First-principles data

When the etch step (*C)2(*CH)CH + Cl2(g) → (*C)2CHCl + *CHCl (Cl2 breaking the C-C dimer bond) on 2×1 dimer-reconstructed diamond(100) surface, one H per dimer atom (1.01 nm² cell) is calculated with r2SCAN+rVV10, the length of the new C-Cl bond in the product (shorter of two) is 1.83 Å and the length of the new C-Cl bond in the product (longer of two) is 1.83 Å.